Computed values

## OH-terminated amorphous Ta2O5 (4.7 OH nm⁻²), Ta atom (in Cl4Ta; bonded to 4 Cl, and to O of the surface) of the adsorbed product of the step O-H* + TaCl5 → O-TaCl4* + HCl, adsorption density 0.79 nm⁻²
PBEsol ΔSCF on r2SCAN+rVV10 geometries results
remark: not checked against measurements; one small patch, and a learned potential made the glass; the surface is metastable, as it has a lower form; the product may have lower forms; less sure for a transition metal in a compound
E_B(Ta 4f7/2) − E_B(Ta 4f7/2 of Ta bonded to 5 Cl in gas-phase TaCl5): -2.47 eV

## an N vacancy with added H near the interface of SiO2 on the polar faces of GaN, 1.3 Å into the GaN from interface 1, the Ga face, (0001), of GaN against SiO2
HSE06 results
remark: one site in one model; the passivant doesn't stay bonded at the defect
integrated spin density in charge state -1: 1 μB
shortest bond length of the H atom, to N, charge state -1: 1.022 Å
IAO-based partial atomic charge on H at total charge -1: 0.31 e
maximum Hirshfeld spin moment on a single atom (Ga), charge state -1: 0.33 μB

## one Cl atom on free-standing graphene with a six-carbon vacancy (one hexagon) functionalized with 6 H atoms, one per rim carbon
HSE06-D3(BJ) on r2SCAN+rVV10 geometries results
remark: barely checked against measurements
energy relative to an adatom on the pristine sheet, at its deepest site: -0.76 eV

## zincblende ZnS, interstitial cobalt atom
HSE06 results
remark: a lower state may be missing; this method missed its lab check
most positive stable charge: 2 e
lowest stable charge state: 0.00 e

## dissociation of adsorbed N(CH3)2 into adsorbed CH3NCH2 and H on the C-covered, Al-terminated Al3Ti(110) surface (11.4 C nm⁻²), 1.4 nm² surface supercell
harmonic transition-state theory on RPBE//rev-vdW-DF2 results
remark: the surface itself rearranges; the barrier may be too high, as the path starts above the reactants' lowest state; may include a further rebuilding of the surface
log10 of the backward rate constant in site⁻¹ s⁻¹ at 300 °C and unit coverages: 8.6

## the reaction ZrCl2* + H* → ZrCl* + HCl* on Al-terminated D023-ZrAl3(110)
harmonic transition-state theory on r2SCAN+rVV10//rev-vdW-DF2 results
remark: the same calculation in rev-vdW-DF2 missed its lab check on barriers
log10 of the backward rate constant in site⁻¹ s⁻¹ at 300 °C and unit coverages: 12.0

## sapphire (Al2O3), complex of a lanthanum-on-aluminum substitution and a lanthanum-on-aluminum substitution, charge +1, spin 1/2, about C1 symmetry, nucleus: Al with 6 O at 1.85 to 1.99 Å, 1.87 Å from the atom with the most spin
HSE06 results
remark: the isotropic part lacks core polarization
smallest-magnitude principal value of the ²⁷Al hyperfine tensor: -9.68 MHz
²⁷Al principal hyperfine constant A_ii (middle in magnitude): -11.4 MHz
²⁷Al principal hyperfine constant A_ii (largest in magnitude): -12.2 MHz

## In-doped Zn2SnO4 (P4122), 12.5% In_Zn, 3.1×10²¹ cm⁻³, neutral dopant in a periodic supercell, site coordinated by 4 O, undoped r2SCAN lattice parameters, site symmetry 2, without SOC
r²SCAN results
remark: not checked against measurements; another form is close in energy, and other methods may prefer it; the Fermi level is uncertain
height of the Fermi level above the conduction band bottom: 1.899 eV

## Ar at the Σ7 (21-30)[0001] symmetric tilt grain boundary in hcp Ru, one solute atom per 0.61 nm²
r²SCAN results
remark: not checked against measurements; the host has moments that may be an artifact
segregation energy to the free surface, referenced to a substitutional solute in bulk Ru, most favourable site on either fracture surface (negative favours segregation): -9.29 eV

## amorphous Si3N4 with 4.3 NH2 and 4.3 NH per nm², reaction N-H* + InMe3 → N-InMe2* + CH4 (first ligand exchange), 1.16 nm² cell
transition-state theory on rev-vdW-DF2//r2SCAN+rVV10 results
remark: r2SCAN+rVV10 missed its lab check on barriers; its edge-sharing tetrahedra may be unusually reactive; one patch of a glass that a learned potential made
base-10 log of the elementary-step rate constant, in s⁻¹, from the adsorbed initial state at 400 °C: 6.0

## HfZrO4 (Pc), Ti on Hf's site next to Y on Hf's site, polar orthorhombic phase, Hf and Zr in alternate (001) planes, charge 0, spin 1/2, about C1 symmetry, nucleus: Zr with 7 O at 2.03 to 2.29 Å, 2.27 Å from the atom with the most spin
HSE06 results
remark: a lower, rearranged state exists
∫(ρ↑ − ρ↓) dV over the atom's Voronoi cell: -0.005 electrons
site-projected net spin of s character (PAW sphere): -0.001 electrons
N_d↑ − N_d↓ in the atom's PAW sphere: -0.004 electrons

## bond scission step SiH3N(C(CH3)(NCH(CH3)2))(CH(CH3)2)(a) → SiH2N(C(CH3)(NCH(CH3)2))(CH(CH3)2)(a) + H(a) on the Co(0001) facet
r2SCAN+rVV10//rev-vdW-DF2 results
remark: the same calculation in rev-vdW-DF2 missed its lab check; a lower, chelated state may have been missed; the path may rise further; it probably has a faster way to split; only an estimate, as no saddle converged; further bonds break past the saddle
activation energy from the adsorbed reactant: 0.09 eV

## Ga_Si near the Si3N4/Al0.25Ga0.75N polar-face interfaces, 2.8 Å into the amorphous Si3N4 from interface 2, the N face, (000-1), of Al0.25Ga0.75N against Si3N4, at a site bonded to 4 N
HSE06 results
remark: one site in one model; one charge is only metastable; not converged with the cell's size; this method missed its lab check; includes rebonding
vertical charge transition level above the Al0.25Ga0.75N VBM (charge -2 → -1): 2.84 eV
E_relax after vertical transition (-2 → -1): 2.23 eV
mass-weighted structural difference between the equilibrium geometries in charge states -1 and -2: 4.4 amu^½ Å

## monoclinic HfO2, complex of a lanthanum-on-hafnium substitution and a carbon-on-oxygen substitution, charge -1, on the O site with 4 Hf at 2.14 to 2.25 Å, atom: O with 2 Hf at 1.98 to 2.08 Å and 1 La at 2.30 Å, 2.3 Å from the defect
PBEsol ΔSCF on r2SCAN geometries results
remark: such values missed their lab check
oxygen 1s core-electron binding energy minus its value at the same site in the defect-free lattice: -0.68 eV
O 1s core-level shift with respect to the site-averaged pristine bulk value: -0.92 eV

## breaking of the In-O bond in [In(OH)3-OSi(OH)3]⁻ (a model cluster for indium silicate) by H3PO4 in aqueous solution, 3 addl. explicit H2O, 1 M etchant, alt. path (not lowest found), ligand association at the metal first
LC-ωPBE-D3(BJ)/SMD//B3LYP-D4 results
remark: this method missed its lab check; a structure keeps a stray imaginary mode; the metal has fewer neighbors than in many solids, so may react far more easily than its film; the metal may hold too few waters; ωB97M-V's barriers on metals are below measured ones; forms with a further bridge, which can be much lower, were left out
Gibbs free energy barrier at 25 °C (largest rise from the reactants or any preceding minimum): 47.3 kJ mol⁻¹

## amorphous SiO2 with 4.1 OH per nm², surface O atom (bonded to Si, and to Zr of the adsorbate; 0.4 Å below the adsorbate-free surface's top heavy atom; one of 2 alike) beside the adsorbed product of the step O-H* + O-Zr(NEtMe)3* → (O)2Zr(NEtMe)2* + HNEtMe (earlier: Zr(NEtMe)4 binds at O-H and loses NEtMe as HNEtMe), coverage 0.69 per nm²
HSE06 ΔSCF on r2SCAN+rVV10 geometries results
remark: its lab check passed, but had no case like this; one small patch, and a learned potential made the glass; the surface is metastable, as it has a lower form; the product may have lower forms
O 1s binding energy (referenced to the vacuum level of the adsorbate-free surface, calibrated to one measured line): 536.64 eV
oxygen 1s core-electron binding energy shift (ΔCEBE) from the same level in the substrate: -1.53 eV

## hexagonal SiC (4H, P6₃mc) with 1.3×10²¹ V atoms/cm³ occupying 2.78% of the Si positions, dopants: neutral and periodic, site: quasi-cubic, neighbors: 4 C, lattice: undoped r2SCAN, site symmetry: m, SOC: off
TASK on r2SCAN geometries results
remark: not checked against measurements; another form is close in energy, and other methods may prefer it
calculated center energy of the second-lowest majority-spin in-gap band relative to E_v: 1.98 eV
calculated bottom of the second majority-spin impurity band from the bottom of the gap, above the valence-band edge: 1.89 eV
calculated top of the second-lowest majority-spin impurity band in the gap above the valence band edge: 2.05 eV
filling of the second-lowest spin-majority impurity band within the gap: 0.0 %
share on V of the second-lowest majority-spin impurity band in the gap: 85 %
projected weight on the vanadium dopant's neighbours of the second-lowest majority-spin impurity band in the band gap: 3 %

## polar o-HfO2 with 6.25% of the cations replaced by Sc and 1.56% of the O sites left vacant as compensation, (111) layer under equibiaxial strain of -3%, one Hf30Sc2O63 special quasi-random cell, domain-wall-free switching with interchange of spacer and polar sublayers
r²SCAN results
remark: the same calculation in r2SCAN+rVV10 missed its lab check; real films switch at far lower fields
theoretical intrinsic coercivity from the steepest slope of the polarization-reversal path, forward: 13.5 MV/cm
intrinsic coercive field from the maximum slope of the switching path, backward: 9.8 MV/cm

## reaction of Si(NH2)2(NHSiH3)2 with H2O2 in water to give NH3 and Si(NH2)(OOH)(NHSiH3)2, in pure water, 1 M undissociated molecules, continuum solvation only
ωB97M-V/SMD//B3LYP-D4 results
remark: checked against only a few measurements
Gibbs free energy change for the reaction at 25 °C: -34.4 kJ mol⁻¹
reaction energy (electronic, no ZPE or thermal corrections): -34.2 kJ mol⁻¹

## rutile TiO2 (P42/mnm), F on O's site next to Mg on Ti's site, charge 0, spin 1/2, about C1 symmetry, nucleus: O with 3 Ti at 1.93 to 2.06 Å, 2.69 Å from the atom with the most spin, mean of 2 alike
HSE06 results
remark: this charge is never the stable one
isotropic ¹⁷O hyperfine constant A_iso: -8.58 MHz
uniaxial hyperfine constant b of the oxygen-17 nucleus (A∥ = a + 2b): -6.41 MHz
¹⁷O quadrupolar coupling constant C_Q: 1.88 MHz
EFG asymmetry parameter η: 0.88
∫(ρ↑ − ρ↓) dV over the atom's Voronoi cell: 0.036 electrons
site-projected net spin of s character (PAW sphere): 0.001 electrons

## bilayer of MoSSe (S-Mo-Se from the bottom) on MoSSe (Se-Mo-S from the bottom) with its upper layer shifted 1/6 of the cell's long diagonal from AbA AbA stacking, under a vertical pressure of 4 GPa, sites lettered from the bottom, anions in capitals, AbA BcB is at 1/3
r2SCAN+rVV10 results
remark: not checked against measurements
total energy (enthalpy under pressure) referenced to AbA BcB stacking: 123.92 meV per unit cell
interlayer gap Δz between the interfacial atomic planes: 3.056 Å
electrostatic potential of the top vacuum region relative to the bottom one: -23.9 mV

## one Fe interstitial in FSG (SiOF) with 7% F, in the +3 charge state, mean over the most stable site of each cell
r²SCAN results
remark: the glass is a bond-switching model
Bader effective charge of Fe, positive for electron loss: 1.88 e
total magnetisation: 5 μB

## non-crystalline In-Ga oxide of metal composition In:Ga = 1:5, In atom (with a share of the trapped electrons; neighbours O at 2.11, 2.12 and 2.13 Å; nearest metal Ga at 2.62 Å; 5.15 Å from the defect) at an O vacancy holding one H (charge -1; as H on metal; the missing O was bonded to 3 Ga; nearest metals Ga at 1.8 Å, Ga at 1.8 Å, Ga at 2.6 Å, Ga at 3.4 Å and Ga at 3.5 Å)
LAK ΔSCF on r2SCAN geometries results
remark: not checked against measurements; a learned potential made the glass; metals trap two of the electrons, and in HSE06 such forms are almost never as stable as charge +1; includes a lasting rearrangement of the glass; without the cell's charged background, about 0.2 eV higher per unit of positive charge
In 3d BE shift vs. mean In BE of the defect-free film: -0.14 eV

## oxidation of the Si–Ge bond in the SiGe cluster model SiH(GeH3)(OH)-GeH3 by ClO⁻ in water, +3 explicit H2O, 1 M etchant, 1-step oxidation
ωB97M-V/SMD//B3LYP-D4 results
remark: this method missed its lab check; only the oxidant's O transfer was searched, and its Cl transfer may be much faster; ωB97M-V's barriers for Ge and SiGe are far above those from measured etch rates
Gibbs free energy barrier at 25 °C (largest rise from the reactants or any preceding minimum): 39.4 kJ mol⁻¹
log10(k_Eyring/s⁻¹) per bond at 25 °C with 1 mol/L etchant: 5.9
base-10 logarithm of the second-order rate constant per bond in L/(mol·s) from the Eyring equation at 25 °C and infinite dilution: 5.9

## reaction Ir(C2H4)2(acac)* → Ir(C2H4)(acac)* + C2H4* on Ir(111) precovered with 2.5 acac per nm², 1.61 nm² cell, acac: acetylacetonate
RPBE//rev-vdW-DF2 results
remark: the barrier may be far too high, as the path may not begin at the reactant's lowest pose; the reactant is unbound in this method, so this means little
activation energy from the adsorbed reactant: 4.51 eV

## reaction of NH2OH with Ge(OH)(GeH3)3 in water to give Ge(OH)(GeH3)2(ONH2) and GeH4, in pure water, 1 M undissociated molecules, continuum solvation only
ωB97M-V/C-PCM//B3LYP-D4 results
remark: checked against only a few measurements
Gibbs free energy change for the reaction at 25 °C: -5.8 kJ mol⁻¹

## amorphous Ga-Zn oxide (Ga:Zn = 1:2), O atom (bonded to 3 Ga; 2.61 Å from the defect) at interstitial H (charge -1; as H on metal; nearest metals Zn at 1.7 Å, Ga at 1.7 Å, Zn at 2.7 Å, Zn at 3.0 Å and Zn at 3.1 Å)
r²SCAN results
remark: not checked against measurements; a learned potential made the glass; usually not the lowest form at this charge; without the cell's charged background, about 0.2 eV higher per unit of positive charge; with the core hole its sign may differ
initial-state O 1s core-level shift (CLS) from the mean O binding energy in the defect-free film: -0.02 eV
change in the atom's initial-state O 1s binding energy on introducing the defect: 0.17 eV

## the reactant complex of the gas-phase abstraction Ni(EtCp)2 + CH3 → Ni(cyclo[C(CH2CH2)CHCHCHCH])(EtCp) + CH4, doublet
ωB97X-D3(BJ) results
length of the C–H bond that is cleaved in the reaction: 1.10 Å
C-H MBO (bond broken on reaction): 0.97
separation of the carbon and hydrogen atoms between which the reaction forms a bond: 3.53 Å
C-H Mayer bond order (bond formed by the reaction): 0.00

## non-crystalline In2O3, In atom (bonded to 6 O; 3.15 Å from the defect) at interstitial H (charge +1; as a hydroxyl; nearest metals In at 2.5 Å, In at 2.6 Å, In at 2.7 Å, In at 2.8 Å and In at 2.9 Å)
HSE06 on r2SCAN geometries results
remark: such values missed their lab check, which had only other elements; a learned potential made the glass
¹¹⁵In quadrupolar coupling constant C_Q: 277 MHz

## Si(100)-(2×1), with one Cl on each dimer atom, one impact of a neutral 75 eV Ar atom, incident along the normal, aimed at a point 0.1 Å from the highest atom, which is Cl, on a line that passes 0.10 Å from Cl 1.9 Å above the top and 0.67 Å from Si at the top, slab at 0 K, depths below the host's highest atom, negative above it
r2SCAN molecular dynamics results
remark: the slab is thin for this impact; one trajectory, not a mean
projectile depth position (t = 0.7 fs): -5.61 Å
projectile depth position (t = 4.1 fs): -4.96 Å
projectile depth position (t = 7.5 fs): -4.31 Å
projectile depth position (t = 11 fs): -3.66 Å
projectile depth position (t = 15 fs): -3.03 Å
projectile depth position (t = 16 fs): -2.92 Å

## hexagonal La2O3, indium-on-lanthanum substitution
DD-RSH-CAM results
d_min(In–O), q = +2: 2.08 Å
displacement of In from the lattice site in charge state +2: 0.56 Å
d_min(In–O), q = 0: 2.05 Å
displacement of In from the lattice site in charge state 0: 0.48 Å
d_min(In–O), q = -2: 2.40 Å
displacement of In from the lattice site in charge state -2: 0.23 Å

## rutile-type TiO2–HfO2 superlattice with (101) interfaces, sublayers of 3 and 1 cation planes, respectively, stress-free P21/c structure
DD-PBE0 on r2SCAN+rVV10 geometries results
remark: not checked against measurements; the rutile cell can't hold a distortion that may lower it
calculated E_g: 3.34 eV